Calculated properties

Within WC, the (100) surface of ScPtCu (space group I4mm) (5.0 Å film) (remark: doubtful) is found to have an electronic density of states near the Fermi level (within about 0.2 eV) of 0.810 states/eV per atom. Within WC, tetragonal NiV(1 0 0) (space group P4/nmm, tetragonal) (8.8 Å thick film) is found to have an electronic density of states near the Fermi level (within about 0.2 eV) of 1.289 states/eV per atom. The (110) surface of Ta5Pt (space group C2/m) (12.7 Å film) was studied in DFT-r2SCAN, where its electronic density of states near the Fermi level (within about 0.2 eV) equals 0.705 states/eV per atom. Within MS0, rhombohedral AlCa₄Ga₂ (space group R3̄m, rhombohedral) is found to have an electronic density of states near the Fermi level (within about 0.2 eV) of 0.506 states/eV per atom. monoclinic Ta₂Te₄Ti (space group C2/m, monoclinic) was studied in PBEsol+SOC, where its electronic density of states near the Fermi level (within about 0.2 eV) equals 0.595 states/eV per atom, its largest single-site spin moment (m_max) equals 0.670 Bohr magnetons and its magnitude of the largest atomic orbital magnetic moment equals 0.011 Bohr magnetons. Within DFT-HSE06, tetragonal B₂Co₂Hf (space group I4/mmm, tetragonal) is found to have an electronic density of states near the Fermi level (within about 0.2 eV) of 0.242 states/eV per atom. hexagonal LaSiZn(112̄0) (space group P6₃/mmc, hexagonal) (8.3 Å thick film) was studied in DFT-PBEsol, where its electronic density of states near the Fermi level (within about 0.2 eV) equals 0.682 states/eV per atom. Within BEEF-vdW, monoclinic Ag₂CuIn₄(1 1 0) (space group C2/m, monoclinic) (12.2 Å thick film) (remark: doubtful) is found to have an electronic density of states near the Fermi level (within about 0.2 eV) of 0.439 states/eV per atom. Within r²SCAN+SOC, tetragonal AgAu₄Nb(1 1 0) (space group P4/mmm, tetragonal) (4.1 Å thick film) (remark: doubtful) is found to have an electronic density of states near the Fermi level (within about 0.2 eV) of 0.395 states/eV per atom. hexagonal CoNbRu (space group P6₃/mmc, hexagonal) was studied in DFT-r2SCAN, where its electronic density of states near the Fermi level (within about 0.2 eV) equals 0.683 states/eV per atom. Within rVV10, a 2D sheet of monoclinic BrISc (space group P2₁/m, monoclinic) (2-layer-thick film) (remark: doubtful: the cells may differ in a second way, such as a distortion that only some of them made, so their differences needn't come from the stated change) is found to have an electronic density of states near the Fermi level (within about 0.2 eV) of 0.750 states/eV per atom. hexagonal AlAuHf(101̄0) (space group P6̄2m, hexagonal) (17.5 Å thick film) was studied in r²SCAN+D3(BJ)-ATM, where its electronic density of states near the Fermi level (within about 0.2 eV) equals 0.468 states/eV per atom.